Computed values

SrSnSeTe (space group Pmm2) by GGA-PBEsol (remark: without LO-TO splitting) => ω_max(Γ) 152 1/cm
CaMgVI6 (space group P312), ε_biax = +2% in the (0001) plane, all other strains zero by r²SCANh => maximum spin magnetic moment on a single atom 2.683 μB
MoP4 (molybdenum tetraphosphide) (space group C2/m) by PET-OMat-S (machine-learned potential) => ΔE_f -0.32 eV/atom
B2 IrAl (space group Pm-3m), uniaxial strain ∥ [001]: -1.5% by PET-OMat-S (machine-learned potential) => wavenumber of the lowest-lying optical phonon at the Brillouin zone centre (negative if imaginary) 280.7 1/cm
TaNbCuAl3 (space group R3m), +2% uniaxial strain along [1-100] by r²SCAN => atomic volume 15.2 Å3/atom
SrCaAu2Zn (space group Imm2) by PET-OMat-S (machine-learned potential) => wavenumber of the lowest-lying optical phonon at the Brillouin zone centre (negative if imaginary) 53.10 1/cm
PtAlPb (space group F-43m) by r²SCAN => density of states within about 0.2 eV of the Fermi energy 0.309 states/eV per atom, mean magnitude of the group velocity on the Fermi surface 10.36 10⁵ m/s
CaMn2As2 (space group P-3m1), +1% isotropic strain within the (0001) plane by MS2 (remark: not the ground state; doubtful: the run may have ended in a false, metastable or unconverged electronic or spin state) => density of states within about 0.2 eV of the Fermi energy 0.988 states/eV per atom, spin polarization near E_F -17.50 %, maximum spin magnetic moment on a single atom 2.046 μB